Simulation summary

Q: What does r2SCAN+rVV10 on rev-vdW-DF2 geometries give for an ordered monolayer of the carboxylic acid C7HF5O2 (R-COOH → RCOO* + ½ H2, R = pentafluorophenyl) on bare RuAl(110) (3.19 molecules per nm², 2 per cell) (remark: not checked against measurements; r2SCAN+rVV10's magnetism here may be an artefact)?
A: The reaction energy per molecule (from the uncoated surface and the gas, negative if favourable) is -1.87 eV and the work function of the uncoated surface is 4.82 eV.

Q: What does rev-vdW-DF2 give for an ordered monolayer of the carboxylic acid C11H5F17O2 (R-COOH → RCOO* + ½ H2, R = 1H,1H,2H,2H-perfluorodecyl) on clean Al(111) single-crystal surface (molecules packed at 2.9 per nm², 1 to a cell) (remark: not checked against measurements; a thicker slab binds a little more weakly)?
A: The reaction energy per molecule (from the uncoated surface and the gas, negative if favourable) is -2.43 eV and the reaction energy per area (from the uncoated surface and the gas, negative if favourable) is -7.1 eV/nm².

Task: estimate the r2SCAN+rVV10 on rev-vdW-DF2 geometries result for an ordered monolayer of the thiol C11H22S (R-SH → RS* + ½ H2, R = undec-10-enyl) on clean Ir(111) single-crystal surface (molecules packed at 5.24 per nm², 1 to a cell) (remark: not checked against measurements; a thicker slab probably binds a little more strongly).
Answer: reaction energy per molecule (from the uncoated surface and the gas, negative if favourable) -2.48 eV

Q: What does optB88-vdW on rev-vdW-DF2 geometries give for an ordered monolayer of the phosphonic acid C7H9O3P (R-PO(OH)2 → RPO3H* + ½ H2, R = benzyl) on bare Mo(110) (4.09 molecules per nm², 2 per cell) (remark: not checked against measurements)?
A: The reaction energy per molecule (from the uncoated surface and the gas, negative if favourable) is -3.46 eV.

Task: estimate the optB88-vdW on rev-vdW-DF2 geometries result for an ordered monolayer of the thiol C6H6S (R-SH → RS* + H*, R = phenyl, H* on a surface anion) on bare (10-10) surface of AlN (molecules packed at 3.24 per nm², 1 to a cell) (remark: not checked against measurements).
Answer: reaction energy per molecule (from the uncoated surface and the gas, negative if favourable) -3.51 eV

Q: What does BEEF-vdW on rev-vdW-DF2 geometries give for an ordered monolayer of the thiol C11H24S (R-SH → RS* + ½ H2, R = undecyl) on bare NiAl(110) (4.33 molecules per nm², 1 per cell) (remark: not checked against measurements)?
A: The reaction energy per molecule (from the uncoated surface and the gas, negative if favourable) is -1.39 eV and the work function of the uncoated surface is 4.93 eV.

Q: What does r2SCAN+rVV10 on rev-vdW-DF2 geometries give for an ordered monolayer of the sulfonic acid C4H10O3S (R-SO3H → RSO3* + ½ H2, R = butyl) on clean Pt(111) single-crystal surface (molecules packed at 4.28 per nm², 2 to a cell) (remark: not checked against measurements; includes a rearrangement of the surface)?
A: The reaction energy per molecule (from the uncoated surface and the gas, negative if favourable) is -1.04 eV.

Q: What does r2SCAN+rVV10 on rev-vdW-DF2 geometries give for an ordered monolayer of the phosphonic acid C2H7O3P (R-PO(OH)2 → RPO3H* + ½ H2, R = ethyl) on clean Ag(111) single-crystal surface (molecules packed at 3.47 per nm², 1 to a cell) (remark: not checked against measurements)?
A: The reaction energy per molecule (from the uncoated surface and the gas, negative if favourable) is -1.46 eV and the work function of the uncoated surface is 4.56 eV.

Q: What does rev-vdW-DF2 give for an ordered monolayer of the sulfonic acid C10H5F17O3S (R-SO3H → RSO3* + H*, R = 1H,1H,2H,2H-perfluorodecyl, H* on a surface anion) on uncovered (110) surface of SnO2 with the rutile structure (molecules packed at 3.11 per nm², 2 to a cell) (remark: not checked against measurements; sensitive to the slab's thickness)?
A: The reaction energy per molecule (from the uncoated surface and the gas, negative if favourable) is -3.15 eV and the reaction energy per area (from the uncoated surface and the gas, negative if favourable) is -9.8 eV/nm².

Q: What does rev-vdW-DF2 give for an ordered monolayer of the phosphonic acid C10H6F17O3P (R-PO(OH)2 → RPO3* + H2, R = 1H,1H,2H,2H-perfluorodecyl) on bare Co(0001) (2.72 molecules per nm², 1 per cell) (remark: not checked against measurements)?
A: The reaction energy per molecule (from the uncoated surface and the gas, negative if favourable) is -1.91 eV, the reaction energy per area (from the uncoated surface and the gas, negative if favourable) is -5.2 eV/nm² and the work function of the uncoated surface is 5.23 eV.

Q: What does BEEF-vdW on rev-vdW-DF2 geometries give for an ordered monolayer of the carboxylic acid C7H6O2 (R-COOH → RCOO* + H*, R = phenyl, H* on a surface anion) on bare tetragonal SrTiO3(001), SrO-ended (molecules packed at 4.95 per nm², 3 to a cell) (remark: not checked against measurements)?
A: The reaction energy per molecule (from the uncoated surface and the gas, negative if favourable) is -1.94 eV.

Task: estimate the rev-vdW-DF2 result for an ordered monolayer of the alkyne C8H6 (R-C≡CH → RCC* + ½ H2, R = phenyl) on bare Rh(111) (3.22 molecules per nm², 1 per cell) (remark: not checked against measurements).
Answer: reaction energy per molecule (from the uncoated surface and the gas, negative if favourable) -2.36 eV, reaction energy per area (from the uncoated surface and the gas, negative if favourable) -7.6 eV/nm² and work function of the uncoated surface 5.46 eV

Task: estimate the rev-vdW-DF2 result for an ordered monolayer of the thiol C12H26S (R-SH → RS* + ½ H2, R = dodecyl) on bare Cu(110) (4.46 molecules per nm², 2 per cell) (remark: not checked against measurements; without the metal adatoms that real thiolates bind; a thicker slab binds a little more weakly).
Answer: reaction energy per molecule (from the uncoated surface and the gas, negative if favourable) -2.40 eV and reaction energy per area (from the uncoated surface and the gas, negative if favourable) -10.7 eV/nm²

Q: What does optB88-vdW on rev-vdW-DF2 geometries give for an ordered monolayer of the phosphonic acid C6H7O3P (R-PO(OH)2 → RPO3H* + H*, R = phenyl, H* on a surface anion) on pristine (010) surface of β-Ga2O3 (molecules packed at 1.46 per nm², 1 to a cell) (remark: not checked against measurements; the uncoated surface has a lower, rebuilt form; protons moved, so the layer isn't quite the equation's product)?
A: The reaction energy per molecule (from the uncoated surface and the gas, negative if favourable) is -4.72 eV.

Task: estimate the BEEF-vdW on rev-vdW-DF2 geometries result for an ordered monolayer of the alcohol C10H5F17O (R-OH → RO* + ½ H2, R = 1H,1H,2H,2H-perfluorodecyl) on clean Ta(110) single-crystal surface (molecules packed at 2.61 per nm², 1 to a cell) (remark: not checked against measurements).
Answer: reaction energy per molecule (from the uncoated surface and the gas, negative if favourable) -2.79 eV and work function of the uncoated surface 5.01 eV

Task: estimate the BEEF-vdW on rev-vdW-DF2 geometries result for an ordered monolayer of the carboxylic acid C13H23F3O2 (R-COOH → RCOO* + H*, R = 12,12,12-trifluorododecyl, H* on a surface anion) on bare (10-10) surface of GaN (molecules packed at 3.04 per nm², 1 to a cell) (remark: not checked against measurements).
Answer: reaction energy per molecule (from the uncoated surface and the gas, negative if favourable) -4.01 eV